(010) intermetallic SrAu2Sn2 surface (#11), thickness t = 9.2 Å; DFT (r2SCAN); calculated band gap: 0.00 eV